At the r²SCAN+rVV10 level, Al2Ge7Se in I-4m2 shows a formation enthalpy of -0.14 eV atom⁻¹.

At the r2SCAN level, orthorhombic ZnPbP8 (zinc lead phosphide) in Cmcm shows a formation enthalpy of -0.02 eV atom⁻¹.

According to r2SCAN, orthorhombic TiNb2B (titanium niobium boride) in Cmcm has a formation enthalpy of -0.39 eV atom⁻¹.

According to r2SCAN, MgBeS2 in P41212 has a formation enthalpy of -1.36 eV atom⁻¹.

At the r2SCAN level, tetragonal Ni2AlSi3 (nickel aluminum silicide) in I-42d shows a formation enthalpy of -0.48 eV atom⁻¹.

At the HSE06 level, hexagonal Bi2Ta3Nb3S12 (bismuth tantalum niobium sulfide) in P-62m shows a formation enthalpy of -1.11 eV atom⁻¹.

According to r2SCAN, tetragonal Ba3PdSc2O7 (barium palladium scandium oxide) in P4/mmm has a formation enthalpy of -2.90 eV atom⁻¹.

At the r²SCAN+rVV10 level, cubic SiSe2O6 in Pa-3 shows a formation enthalpy of -1.52 eV atom⁻¹.

According to r²SCAN+rVV10, trigonal CaZrTiN3 (calcium zirconium titanium nitride) in P3m1 has a formation enthalpy of -1.82 eV atom⁻¹.

According to vdW-DF3-opt2, trigonal Nb4C2NCl2 in P-3m1 has a formation enthalpy of -1.04 eV atom⁻¹.

According to r2SCAN, cubic Ca-La-In compound CaLaIn6 in Fm-3m has a formation enthalpy of -0.49 eV atom⁻¹.

At the PBEsol level, ScHf3Be4Ge4 in P-3m1 shows a formation enthalpy of -0.61 eV atom⁻¹.